We ran HSE on Al-site Na in GaAl$_{3}$P$_{4}$ in P-43m (ordered phase of the alloy) and found that its FWHM at 300 K of the luminescence from electron capture by a centre of charge -1 is 0.33 eV.

We ran DD-RSH-CAM on Zn-site W in MgZn$_{3}$Se$_{4}$ in P-43m (ordered phase of the alloy) and found that its FWHM at 300 K of the luminescence from electron capture by a centre of charge +2 is 0.36 eV.

When Ga-site K in GaAl$_{7}$N$_{8}$ in Cm (ordered phase of the alloy) is calculated with DD-RSH-CAM, the FWHM at 300 K of the luminescence from electron capture by a centre of charge -1 is 0.66 eV.

We ran HSE on B-site Mn in zinc-blende BN (remark: this method missed its lab check on levels) and found that its FWHM at 300 K of the luminescence from electron capture by a centre of charge 0 is 0.67 eV.